Computed values

ordered Cd$_{0.2}$Hg$_{0.6}$Zn$_{0.2}$S (No. 8), neutral interstitial H atom, 30-atom cell, from the pure elements; hybrid DFT (HSE06) (remark: doubtful: it includes the strain energy of another functional's geometry); formation energy 1.39 eV
KHBr$_{2}$ (No. 194), neutral H vacancy, 32-atom cell, from the pure elements; DFT (r2SCAN); formation energy 1.15 eV
Ti$_{2}$NbSn (No. 225), neutral Nb vacancy, 32-atom cell, from the pure elements; DFT (r2SCAN); formation energy 0.89 eV
ordered InP$_{0.5}$Sb$_{0.5}$ (No. 6), neutral In vacancy (site 5 of 6), 24-atom cell, from the pure elements; r²SCAN+D3(BJ)-ATM; formation energy 3.25 eV
Ti$_{5}$VAu$_{2}$ (No. 115), neutral vanadium vacancy, 32-atom cell, from the pure elements; vdW-DF-C09 (remark: doubtful: it includes the strain energy of another functional's geometry); formation energy 2.64 eV
ThIr$_{2}$Ge$_{2}$ (No. 129), neutral Ir vacancy (5-fold site), 40-atom cell, from the pure elements; MACE-MPA-0 (machine-learned potential); formation energy 1.55 eV
Hf$_{3}$NbAl$_{8}$ (No. 160), neutral Nb on the Al site (site 2 of 4), 48-atom cell, from the pure elements; DFT (r2SCAN); formation energy 0.59 eV
ScGe$_{2}$TaO$_{8}$ (No. 82), neutral Ta on the Ge site (site 1 of 2), 24-atom cell, from the pure elements; DFT-PBEsol; formation energy -2.08 eV
Hf$_{5}$Pt$_{3}$ (No. 193), neutral Hf self-interstitial, 32-atom cell, Hf-rich; PET-MAD-S 1.6 (machine-learned potential); formation energy 3.13 eV
ordered CdSn$_{0.5}$Ge$_{0.5}$As$_{2}$ (No. 121), neutral Cd on the Sn site, 32-atom cell, from the pure elements; DFT-PBEsol; formation energy 0.70 eV
In$_{3}$Al$_{3}$P$_{2}$Sb$_{4}$ (No. 1), neutral Al on the In site (next to 4 Sb), 24-atom cell, from the pure elements; DFT (LDA) (remark: doubtful: it includes the strain energy of another functional's geometry); formation energy -0.24 eV
Cs2SiH6 (Fm-3m), neutral H interstitial, 36-atom cell, from the pure elements; DFT (LDA) (remark: doubtful: it includes the strain energy of another functional's geometry); formation energy 1.06 eV